First-principles data

Calculations on a free-standing (001) film of 6 cation layers cut from polar orthorhombic (Pca21) ZrO2 (polar axis c, 1×2 cell, with 2 × (OH⁻ added on the positive face and H⁺ added on the negative face), doped with 1 La for Zr and 1 interstitial H per 53 Å² cell, dopants in the outermost cation layer at the polarization's negative face) with one-shot HSE06 on r2SCAN+rVV10 orbitals and geometries (remark: not checked against measurements) yield a solution energy (taking up hexagonal La2O3 and H2O and giving off monoclinic ZrO2) of -1.978 eV per La.